Within DFT (r2SCAN), an isolated sheet of MoReSe₄ (+0.5% uniaxial strain along a shortest lattice vector) is found to have a lateral strain ε_lat (in-plane) of -0.096 %.

An isolated sheet of NbSe₂Cl₂ (-2% uniaxial strain in its plane, at right angles to a shortest lattice vector) was studied in hybrid DFT (HSE06), where its lateral strain ε_lat (in-plane) equals 0.986 %.

An isolated sheet of BiSb₃SeTe₅ (+4% uniaxial strain in its plane, at right angles to a shortest lattice vector) was studied in DFT (r2SCAN), where its lateral strain ε_lat (in-plane) equals -0.734 %.

An isolated sheet of WMo₂ReS₈ (-2% uniaxial strain along a shortest lattice vector) was studied in DFT (r2SCAN), where its lateral strain ε_lat (in-plane) equals 0.710 %.

A sheet of WReSeS3 (+1% uniaxial strain along a shortest lattice vector) was studied in DFT (r2SCAN), where its lateral strain ε_lat (in-plane) equals -0.232 %.